DFT results

compound & space group & system & theory & remark & result & measured \\
\hline
CsCrTe2 & R3m & - & LDA & - & calculated band gap E$_g$ 0.58 eV & - \\
ordered Ta$_{0.5}$Nb$_{0.5}$As & Imm2 & (001)-plane biaxial strain: +2.4% & PBEsol & - & volume per atom 17.5 Å3/atom & - \\
CaI$_4$In$_2$ & C2/m & - & WC & doubtful & directional harmonic mean hole mass ⟨1/m$_h$*⟩⁻¹ 1.576 m_0 & - \\
MnRhP & P-62m & - & PBEsol & - & magnetic moment per atom 1.02 μB/atom & saturation moment per atom = 1 μB (Fe2P type) \\